Computed values

V_O+H complex in a-SnZnO with Sn:Zn = 1:1 by DD-PBE0 (remark: a learned potential made the glass; not checked against measurements; leaves out levels buried in the valence band; some of its traps are shallow in r2SCAN, and may ionise in a larger cell) -> site-to-site standard deviation of the filled Kohn-Sham defect level, q = -1 0.48 eV
a free-standing (0001) film of 7 cation layers cut from wurtzite (P63mc) AlN, 2×2 cell, with 3 × (OH⁻ added on the positive face and H⁺ added on the negative face), doped with 1 Ga for Al per 33 Å² cell, dopants in the outermost cation layer at the polarization's positive face by r2SCAN+rVV10 (remark: not checked against measurements; sensitive to the arrangement of H; the k-mesh can miss a band edge) -> ionization energy at the positive polar face 5.26 eV, ionization energy of the negative polar surface 3.37 eV, P+ surface electron affinity 2.69 eV, E_ea (negatively polarised face) 0.79 eV, calculated VBM–CBM gap (counting any surface states) 2.58 eV
gallium zinc oxide (amorphous, 5 Ga per 1 Zn), Ga atom (bonded to 4 O; 2.93 Å from the defect) at an O vacancy (charge 0; the missing O was bonded to 2 Ga and 1 Zn; nearest metals Ga at 1.3 Å, Zn at 1.8 Å, Ga at 2.4 Å, Ga at 2.9 Å and Zn at 3.5 Å) by r2SCAN meta-GGA (remark: such values missed their lab check; a learned potential made the glass) -> C_Q(⁷¹Ga) 32.2 MHz, η (EFG) 0.54
Pt adsorbed on free-standing monolayer 1T-PtS₂ by r2SCAN+rVV10 + SOC (remark: at one charge the adatom has sunk in, nearly as a split interstitial; such values missed their lab check) -> charge-state transition level (−1/−2) referenced to the VBM 2.57 eV, charge-state transition level (−1/−2) under the CBM -0.56 eV, (-1/-2) transition level referenced to vacuum -4.02 eV
non-crystalline In–Ga–Zn oxide with [In]:[Ga]:[Zn] = 1:3:6, Ga atom (bonded to 4 O; 2.39 Å from the defect) at interstitial H (charge -1; as a hydroxyl; nearest metals Zn at 2.2 Å, Zn at 2.4 Å, Ga at 2.4 Å, Zn at 2.7 Å and Zn at 2.8 Å) by LAK on r2SCAN geometries (remark: such values missed their lab check; a learned potential made the glass; metals trap two of the electrons, and in HSE06 such forms are almost never as stable as charge +1; includes a lasting rearrangement of the glass) -> C_Q(⁷¹Ga) 18.3 MHz
bare (111)-oriented rhodium surface, ordered monolayer of the phosphonic acid C10H6F17O3P (R-PO(OH)2 → RPO3H* + ½ H2, R = 1H,1H,2H,2H-perfluorodecyl), packing density 2.3 molecules/nm², 1 per supercell by BEEF-vdW on rev-vdW-DF2 geometries (remark: not checked against measurements) -> energy change per molecule on reaction of the gas with the uncoated surface (negative if energy is released) -1.41 eV, bare-substrate work function 5.36 eV
single W adatom on a single pseudomorphic layer of Pt on Ir(111) by r2SCAN+rVV10 (remark: the added element's arrangement is assumed) -> energy change on swapping places with a surface atom -3.217 eV
SiMe3(NHSiMe3) adsorbed on Si0.5Ge0.5(100), with OH on each dimer's Si and H on its Ge, on alternate sides of the row, adsorbed as the whole molecule, 0.82 per square nanometre by r2SCAN+rVV10 (remark: not checked against measurements; one random arrangement of the alloy) -> binding energy to the surface (negative if bound) -0.83 eV
monoclinic Ga₂O₃, sulfur–vacancy defect pair (S_O–V_Ga), on the 4-fold O-coordinated Ga site (mean Ga–O 1.84 Å) and the 4-fold Ga-coordinated O site (mean O–Ga 2.01 Å), magnetic moment 1 μB in the +2 charge state and 0 μB in the +1 state, metastable configuration for charges +2 and +1 by HSE06 hybrid DFT (remark: it has rearranged away from the named sites; one charge is never the lowest (negative U); the same atoms are lower as another defect; such barriers missed their lab check, and real ones can be far lower) -> non-radiative electron-capture barrier by Marcus theory, starting from charge state +2 0.33 eV
TiSi₂ in Cmcm, phosphorus trapped by the titanium vacancy, P adjacent to 8 Si, relative to the defect-free crystal and gas-phase P2, pure Ti as reservoir for the removed Ti by r2SCAN meta-GGA (remark: not checked against measurements) -> E_sol (no ZPE) 3.61 eV, heat of solution with zero-point correction 3.63 eV
non-crystalline In–Ga–Zn oxide with [In]:[Ga]:[Zn] = 2:1:1, O atom (bonded to 3 In and 1 Ga; 3.88 Å from the defect) at interstitial H (charge -1; as a hydroxyl; nearest metals In at 2.4 Å, Ga at 2.5 Å, In at 2.8 Å, In at 2.8 Å and In at 3.2 Å) by HSE06 on r2SCAN geometries (remark: such values missed their lab check; a learned potential made the glass; it may ionize in a larger cell; metals trap two of the electrons, and in HSE06 such forms are almost never as stable as charge +1; includes a lasting rearrangement of the glass; the sign means little, as η is near 1) -> electric quadrupole coupling constant C_Q of the O-17 nucleus -2.35 MHz
cobalt replacing ruthenium at a Σ9 (221)/[1-10] symmetrical tilt grain boundary in RuAl with the CsCl structure, solute concentration per unit boundary area: 1.25 nm⁻² by RPBE (remark: not checked against measurements; the functionals disagree on the sign) -> E_seg at the most stable site vs. the same site type in bulk RuAl (negative if bound) 0.15 eV
hydroxylated monoclinic HfO₂(-111) surface (2.3 terminal OH/nm², 2.3 bridging OH/nm²), N atom (in C6H18HfN3; bonded to 2 C and Hf) of the adsorbed product of the step O-H* + HfCp(NMe2)3 → O-Hf(NMe2)3* + CpH, adsorbate coverage of 0.76 per nm² by HSE06 ΔSCF on r2SCAN+rVV10 geometries (remark: not checked against measurements; the product may have lower forms) -> core-level N 1s binding-energy shift relative to N bonded to 2 C and Hf in gaseous HfCp(NMe2)3, a mean over 3 such atoms -0.13 eV
α-cristobalite SiO₂(101) with 4.9 Q³ silanols/nm², C atom (in C5H7CuO2; bonded to H and 2 C) of the adsorbed product of the step O-H* + Cu(acac)2 → O-Cu(acac)* + Hacac, adsorbate coverage of 0.61 per nm² by r2SCAN on r2SCAN+rVV10 geometries (remark: the product may have lower forms) -> C Bader charge (ground state) 0.06 e, C Bader charge (core-hole state, incl. hole charge) -1.28 e, adsorbate Bader electron gain in the core-hole state (overstates charge transfer) 0.18
gallium zinc oxide (amorphous, 1 Ga per 1 Zn), O atom (bonded to 2 Ga and 2 Zn; 2.88 Å from the defect) at interstitial H (charge -1; as a hydroxyl; nearest metals Zn at 2.5 Å, Zn at 2.6 Å, Zn at 3.0 Å, Ga at 3.0 Å and Zn at 3.2 Å) by HSE06 on r2SCAN geometries (remark: such values missed their lab check; a learned potential made the glass; metals trap two of the electrons) -> electric quadrupole coupling constant C_Q of the O-17 nucleus -3.98 MHz
H_i in a-In₂O₃, realization no. 5 of the 180-atom cell by DD-PBE0 + transition-state theory with r2SCAN prefactors (remark: a learned potential made the glass; the activation energy is too high, to judge by measurements) -> log10 of the Arrhenius prefactor of the diffusivity in cm²/s for charge +1 between 100 and 400 °C -1.2